Formula	Space group	Method	Remark	Result
CsTa(BO3)2	R-3m	HSE06	-	calculated minimum direct band gap 4.56 eV
Rb2PtF6	P-3m1	HSE06	-	calculated minimum direct band gap 4.93 eV
Li2BeGeO4	Pc	HSE06	-	calculated minimum direct band gap 6.60 eV
Ga4GeS4	I-4	HSE06	-	calculated minimum direct band gap 2.85 eV
CsNdHgSe3 (cesium neodymium mercury selenide)	Cmcm	HSE06	4f levels left out	calculated minimum direct band gap 2.26 eV
Ba3SiO	R-3c	HSE06	-	calculated minimum direct band gap 0.45 eV; density ρ 4.93 g/cm³
Cs2ZnGeS4	C2	HSE06	-	calculated minimum direct band gap 4.10 eV
LiLu(CN2)2	C2/m	HSE06	-	calculated minimum direct band gap 4.99 eV